First-principles data

Ti3Ge (#82), u: 4.1 by r2SCAN+Gutzwiller with U = 4.1 eV -> DFT+Gutzwiller mass renormalization 1.10, √⟨m_z²⟩ on the most magnetic site (DFT+Gutzwiller) 1.58 μB